{"formula": "Mo5Ge3", "sg": "I4/mcm", "case": "wavelength: 250, thickness: 10", "xc": "PBEsol, from the optical spectrum", "plasma frequency of the conduction electrons [eV]": 3.12}
{"formula": "Mo₁₂NiSi₃", "sg": "Pmmm, #47", "xc": "r2SCAN+rVV10", "magnetic moment [Bohr magnetons per atom]": 0.00}